First-principles data

SevenNet-l3i5 (machine-learned potential) run on tetragonal Cu1 O2 Sn1 in P4mm (remark: doubtful: it includes the strain energy of another functional's geometry) finished: ΔE_f = -0.85 eV/atom
PBEsol run on orthorhombic Ag4 La3 Sn4 in Immm finished: lattice constant a = 4.698 Å, b lattice parameter = 7.327 Å, c = 15.58 Å, density = 8.191 g/cm3, ⟨d_NN⟩ = 2.917 Å, mean interatomic distance between silver and its 5 nearest neighbouring atoms = 2.825 Å
HSE06@PBE run on wurtzite ZnS (112̄0) in P6₃mc, 5.8 Å film finished: theoretical lowest direct bandgap = 3.836 eV; vs lab value: bulk ZnS (2H, P63mc): band gap = 3.91 eV (2 K, gap at Gamma)
r2SCAN+D3(BJ) run on trigonal Mo1 Nb1 S4 in P3̄m1 finished: lattice constant a = 3.250 Å, c = 24.43 Å
r2SCAN run on cubic Mo1 Si1 in P2₁3, Bi atom occupying a Si lattice site, 25% Bi finished: N(E) within ~0.4 eV of E_F = 0.556 states/eV per atom
HSE06@PBE run on rhombohedral ordered PbSe₀.₅Te₀.₅ (112̄0) in R3̄m, 8.9 Å film finished: VBM depth below vacuum = 4.97 eV
r2SCAN run on hexagonal Cu1 Sb1 Sr1 (112̄0) in P6₃/mmc, 6.7 Å film finished: E_vac − E_CBM = 3.34 eV
r2SCAN run on In3Al2As5 in Cm, Sn substituting for In (site 2 of 2), 1 in 9 finished: lattice constant a = 7.259 Å, b lattice parameter = 21.22 Å, c = 4.181 Å, average nearest-neighbor distance at the 4-coordinate dopant site = 2.679 Å, ΔV/V (per-atom volumes) = 1.038 %